formula; case; functional; remark; cation–anion polar displacement along the film normal in cation plane 2 [Å]; cation–anion polar displacement along the film normal in cation plane 3 [Å]; cation–anion polar displacement along the film normal in cation plane 4 [Å]; cation–anion polar displacement along the film normal in cation plane 5 [Å]; cation–anion polar displacement along the film normal in cation plane 6 [Å]; cation–anion polar displacement along the film normal in cation plane 7 [Å]
a shorted capacitor of polar (Pca21) ZrO2 (001) between Ti-ended TiN(111) electrodes; 8 cation planes thick, rock-salt TiN strained to fit the film, abrupt single-domain model, polarization counted from cubic fluorite, with 1/2 F added for each outermost cation at its top interface, polarized toward the top interface, planes counted from the interface that the polarization points away from; r2SCAN+rVV10; not checked against measurements; 0.27; 0.28; 0.28; 0.29; 0.28; 0.28
shorted MFM stack of RuAl(110)/o-Hf0.5Zr0.5O2(001) (Pca21)/RuAl(110); 8 cation planes thick, ordered alloy, CsCl-type RuAl strained to fit the film, abrupt single-domain model, polarization counted from cubic fluorite, with 1/2 H added for each outermost cation at its top interface, polarized away from the top interface, planes counted from the interface that the polarization points away from; r2SCAN+rVV10; not checked against measurements; 0.28; 0.30; 0.30; 0.30; 0.30; 0.31
MFM capacitor at V = 0 (film: Pca21 ZrO2 (001), both electrodes: Mo (110)); 8 cation planes thick, bcc Mo strained to fit the film, abrupt single-domain model, polarization counted from cubic fluorite, polarized from bottom to top, with one O moved from the film's outermost layer into the electrode at the bottom interface, one per 80 Å², neutral cell, planes counted from the interface that the polarization points away from; r2SCAN+rVV10; not checked against measurements; 0.27; 0.28; 0.29; 0.29; 0.29; 0.29
polar Pca2_1 Hf0.5Zr0.5O2(001) slab between the Ti faces of two TiN(111) electrodes shorted together; 8 cation planes thick, ordered alloy, rock-salt TiN strained to fit the film, abrupt single-domain model, polarization counted from cubic fluorite, with Pt in place of the metal of the electrode's first plane at its top interface, polarized away from the top interface, planes counted from the interface that the polarization points away from; r2SCAN+rVV10; "not checked against measurements; an electrode reconstructed; the film became distorted at an interface"; 0.12; 0.17; 0.17; 0.17; 0.17; 0.10